Simulation summary

With GGA-PBEsol, we obtain for the (010) surface of SnGe2SeTe2 in Cm (8.4 Å film) an ionisation energy of 4.52 eV.
Calculations on a (10-10)-oriented surface of SrTe in P6_3/mmc (thickness t = 11.9 Å) with vdW-DF2 yield an ionisation energy of 5.09 eV.
With HLE16, we obtain for a (110)-oriented surface of ordered Hg0.5Zn0.5Se in I-42d (thickness t = 4.2 Å) an ionisation energy of 7.25 eV.
With r2SCAN+rVV10, we obtain for a sheet of TlNbOBr4 in C2 (1 layer) an ionisation energy of 6.92 eV.
With HSEsol, we obtain for a two-dimensional crystal of ZrPtSe2Te2 in Cm (2-layer slab) (remark: doubtful) an ionisation energy of 5.34 eV.
Calculations on a (110)-oriented surface of Y2AuP2O in C2/m (thickness t = 11.5 Å) with r2SCAN meta-GGA yield an ionisation energy of 3.42 eV.
Calculations on a (010)-oriented surface of Ga3Al2PAs4 in Cm (thickness t = 8.0 Å) with DFT-LDA yield an ionisation energy of 5.41 eV.
Calculations on the (010) surface of SiGe in P21/m (7.8 Å film, hydrogen-capped) with HISS yield an ionisation energy of 5.16 eV.